First-principles data

Within rev-vdW-DF2, subsurface interstitial H under the Pd(111) surface (the most weakly bound atom of an adsorbed layer of 10.1 H atoms/nm² (6 per cell), with the others left on the surface, most stable site 2.15 to 4.3 Å deep) (remark: this method missed its lab check on pure metals) is found to have an energy relative to H on the surface of 0.45 eV.
The reaction Sn* + 4 F* + 2 SiI4(g) → Sn vacancy + SnF2I2(g) + 2 SiFI3(g) at a top Sn atom (originally bonded to 5 O and 1 F) on surface-fluorinated rutile-type SnO2(110) with an areal F density of 9.3 nm⁻² (1.29 nm² slab cell) was studied in ωB97M-V//r²SCAN+rVV10 (remark: r2SCAN+rVV10 missed its lab check on which materials etch; sensitive to the slab's thickness), where its overall reaction energy per atom removed equals 3.43 eV.
Within HSE06 ΔSCF on r²SCAN+rVV10 geometries, a surface O atom (bonded to Si, and to V of the adsorbate; 0.4 Å below the adsorbate-free surface's top heavy atom) beside the adsorbed product of the step O-VCl3* + H2O + H2O → O-VCl2(OH)* + HCl + H2O (earlier: VCl4 binds at O-H and loses Cl as HCl) on (101) surface of α-cristobalite SiO2 with a single-silanol density of 4.9 nm⁻² (adsorbed at a surface density of 0.61 × 10¹⁴ per cm²) (remark: its lab check passed, but had no case like this; the product may have lower forms) is found to have a core-level O 1s binding energy (from the vacuum level of the adsorbate-free surface, calibrated to one measured line) of 537.74 eV and a core-level O 1s binding-energy shift (relative to the substrate's own line) of -0.21 eV.
the reaction HCOOH* → HCOO* + H* on Rh(211) precovered with 1.7 hfac per nm² (1.78 nm² cell, hfac: hexafluoroacetylacetonate) was studied in RPBE//rev-vdW-DF2 (remark: the layer has a lower arrangement that the search missed; the search may have missed a lower arrangement of the layer), where its activation barrier from the adsorbed reactant equals 0.72 eV and its reverse activation barrier from the separately adsorbed products equals 1.49 eV.